We ran r2SCAN meta-GGA on diffusion of the Al vacancy along the Σ5 (310)[001] symmetric tilt grain boundary in CsCl-type NiAl (remark: not checked against measurements) and found that its segregation energy relative to the same defect in bulk NiAl (negative = favourable) is -0.81 eV.